Calculated properties

Crystal & Symmetry & System & Method & Density of electronic states g(E) within roughly 0.4 eV on either side of the Fermi level [states/eV per atom] & Strain energy [meV atom⁻¹] & Tension-positive uniaxial stress [GPa] \\
\hline
Zr4Ir4Si3Ge & Pm & -3% uniaxial strain along [100] & DFT (PBEsol) & 0.542 & 11.95 & -8.022 \\